According to r²SCAN with semicore states, an O atom (bonded to 2 Ga and 2 Zn at 1.87 to 2.10 Å) in Ga-Zn-O in the amorphous phase (Ga:Zn at. ratio 1:1) (sample 8, generated by quenching, no defect introduced) (remark: such values missed their lab check; a learned potential made the glass) has an electric quadrupole coupling constant C_Q of the O-17 nucleus of -1.97 MHz.
According to r²SCAN-D4//ωB97X-D3(BJ), the gas-phase ligand exchange Cu(dmap)2 + AlH(CH3)2 → CuH(dmap) + Al(dmap)(CH3)2 (dmap: 1-dimethylamino-2-propoxide) (remark: not checked against measurements) has a H(products) − H(reactants) at 298 K of -87.2 kJ mol⁻¹.
According to r²SCAN on HSE06 geometries, the (Zr(Y)–Zr(Y)) defect complex in cubic Y2O3 (space group Ia-3, cubic) (charge -1, spin 1/2, on the Y site with 6 O at a mean 2.28 Å and the Y site with 6 O at a mean 2.28 Å, about C1 symmetry, nucleus: Zr with 6 O at 2.16 to 2.26 Å, part of the defect and with the most spin) has a site spin magnetisation (Voronoi-cell integration) of 0.439 electrons.
According to PBEsol on r²SCAN+rVV10 geometries, aluminum-substituted rock-salt MgO with 2 Mg vacancies, 4 Al for Mg per 16 formula units (most favorable arrangement found, cell and ions relaxed, space group C2/m, referred to pseudo-cubic axes a ≤ b ≤ c) (remark: not checked against measurements) has a mean Z*aa(O) of -1.96 e, a mean O BEC along b of -1.92 e and a mean cc component of the Born effective charge tensor of O of -1.93 e.
At the HSE level, the (Mg(C)–Ge(C)) defect complex in diamond (C) (net spin moment: 1 μB for charge +1, 0 μB for charge 0) (remark: it has rearranged away from the named sites; such values missed their lab check) shows an E(q = +1, Req of q = 0) − E(q = +1, Req of q = +1) of 0.12 eV, a Huang–Rhys factor in charge state +1, starting from the geometry of charge state 0 of 2.5, an effective phonon energy at charge +1, +1/0 configuration coordinate of 50 meV, an E(q = 0, Req of q = +1) − E(q = 0, Req of q = 0) of 0.20 eV, a Huang–Rhys factor in charge state 0, starting from the geometry of charge state +1 of 3.1 and an effective phonon energy at charge 0, +1/0 configuration coordinate of 64 meV.
At the r²SCAN molecular dynamics level, a recoiling Ga atom in InGaAs2 (CuAu-ordered zinc blende structure, bonded to 4 As, 144-atom cell at 0 K, kicked along [0.32 -1 -0.62], 23° from pointing at a bonded neighbour, on a line that passes 1.0 Å from the As atom 2.3 Å ahead, one trajectory after a recoil of 24.8 eV) shows a distance between the recoiling atom and its original site 5.4 fs into the recoil of 0.44 Å, a distance between the recoiling atom and its original site 8.21 fs into the recoil of 0.67 Å, a distance between the recoiling atom and its original site 12.76 fs into the recoil of 1.00 Å, a distance between the recoiling atom and its original site 18.35 fs into the recoil of 1.31 Å, a distance between the recoiling atom and its original site 27.12 fs into the recoil of 1.67 Å and a distance between the recoiling atom and its original site 40 fs into the recoil of 2.18 Å.
According to rev-vdW-DF2, an ordered monolayer of the amine C12H27N (R-NH2 → RNH2*, R = dodecyl) on bare rutile SnO2(110) (2.33 molecules per nm², 1 per cell) (remark: this kind of calculation missed its lab check; sensitive to the slab's thickness; such tilts were far too large) has an inclination of the molecular tails to the surface normal of 67 °.
According to HSE06 ΔSCF on r²SCAN+rVV10 geometries, a surface Al atom (bonded to 5 O; 1.4 Å below the adsorbate-free surface's top heavy atom) beside the adsorbed product of the step O-H* + WCl5 → O-WCl4* + HCl on hydroxylated α-Al2O3(0001) (15.3 bridging OH/nm²) (surface concentration Γ = 0.73 nm⁻²) (remark: its lab check passed, but had no case like this; its calibration, in a metal, may not carry over; the product may have lower forms) has an Al 2p3/2 core ionization energy (relative to the vacuum level of the surface with no adsorbate, calibrated using one experimental peak) of 77.95 eV.
At the PBEsol ΔSCF on r²SCAN+rVV10 geometries level, a Br atom (no bond to the surface; accepting 3 H bonds from N) of reacted HBr (split into Br (with no bond to the surface) and H (on N)) on TiN(111), with a full layer of NH in the places of the next N (coverage 1.08 per nm²) (remark: its lab check passed, but had no case like this; an idealized termination; other products may be lower) shows a Br 3d5/2 binding energy (referenced to the Fermi level, calibrated to one measured line) of 67.62 eV.
At the DD-PBE0 on HSE06 geometries level, vanadium (V, which isn't a vacancy) on Si's site in β-Si3N4 (space group P63/m) (charge -2, spin 3/2, about Cs symmetry, nucleus: Si with 4 N at 1.66 to 1.75 Å, 3.18 Å from the atom with the most spin, mean of 2 alike) shows a site spin magnetisation (Voronoi-cell integration) of 0.010 electrons.
At the r²SCAN with half a core hole level, an O atom (neighbours Zn at 1.96 Å (which has 4 O), Zn at 2.05 Å (4 O), In at 2.15 Å (6 O), In at 2.21 Å (6 O)) in amorphous In-Ga-Zn-O (In:Ga:Zn = 3:1:1) (defect-free, melt-quenched sample 5, broadened by 1 eV, energy scale aligned to the experimental peak of ZnO) (remark: such values missed their lab check; a learned potential made the glass) shows an oxygen K-edge XAS onset (0.25 Mb cross-section threshold) of 531.85 eV, an absorption-weighted mean photon energy ⟨E⟩ at the O K edge from 528 to 548 eV of 538.57 eV, an oxygen K-edge absorption peak energy (1st of 3 peaks) of 534.2 eV, an O K-edge XAS peak position (peak 2 of 3) of 537.6 eV and an energy of the 3rd of 3 absorption maxima at the oxygen K edge of 539.9 eV.
According to r²SCAN with a full core hole, an O atom (neighbours Ga at 1.84 Å (which has 5 O), Ga at 1.85 Å (4 O), In at 2.15 Å (6 O)) in In-Ga-O in the amorphous phase (In:Ga at. ratio 1:2) (defect-free, melt-quenched sample 7, broadened by 1 eV, energy scale aligned to the experimental peak of ZnO) (remark: not checked against measurements; a learned potential made the glass) has an O K-edge absorption intensity at the top of peak 1 of 3 (as a cross section) of 1.27 Mb, an absolute height of the 2nd of 3 peaks in the oxygen K-edge absorption spectrum of 0.79 Mb and a σ_abs at the 3rd of 3 O K-edge peaks of 0.61 Mb.